Computed values

Compound, Symmetry, Case, Method, "Best power factor with electrons, as a mean over directions, by a model fitted to full matrix elements [μW/(cm K²)]"
orthorhombic Cd2ZnSe3, Imm2, -, "a model fitted to full electron-phonon transport (PBEsol, on bands fitted to HSE06's)", 5.8
tetragonal Zn2GeSe4, I-42m, -, "a model fitted to full electron-phonon transport (PBEsol, on bands fitted to HSE06's)", 5.6
zinc-blende BeS, -, -, "a model fitted to full electron-phonon transport (PBEsol, on bands fitted to HSE06's)", 49
chalcopyrite ZnGeP2, I-42d, -, "a model fitted to full electron-phonon transport (PBEsol, on bands fitted to HSE06's, with spin-orbit coupling)", 32
tetragonal AgGaAl2As2Te2, P-4m2, carriers: electrons, "a model fitted to full electron-phonon transport (PBEsol, on bands fitted to HSE06's, with spin-orbit coupling)", 14
tetragonal ordered CdSn0.5Ge0.5P2, I-4, -, "a model fitted to full electron-phonon transport (PBEsol, on bands fitted to HSE06's)", 16
chalcopyrite BeSnAs2, -, -, "a model fitted to full electron-phonon transport (PBEsol, on bands fitted to HSE06's, with spin-orbit coupling)", 19
chalcopyrite CdSiAs2, I-42d, -, "a model fitted to full electron-phonon transport (PBEsol, on bands fitted to HSE06's)", 18